Formula, Symmetry, System, Functional, Remark, Hole capture cross section by direct multiphonon emission at 300 K for the defect in charge state -1 [cm²], Hole capture cross section by direct multiphonon emission at 150 K for the defect in charge state -1 [cm²], Hole capture cross section by direct multiphonon emission at 450 K for the defect in charge state -1 [cm²], "Nonradiative hole capture coefficient at 300 K, direct multiphonon emission, for a centre initially in charge state -1 [cm³/s]", "Local Arrhenius activation energy of the cross-section for capturing a hole at charge -1, near 300 K [eV]"
InGaZnO4, P2/m, "Mg_Zn-Zn_Ga associate, no cation disorder, net spin moment per supercell 1 μB in charge state 0 and 0 μB in charge state -1", HSE06 + one-dimensional multiphonon theory, "from an extrapolated curve; near or past the s-wave limit, so it only shows fast capture; such values missed their lab check badly, and real capture can be far faster", 2.9e-13, 6.6e-13, 1.7e-13, 2.4e-06, -0.03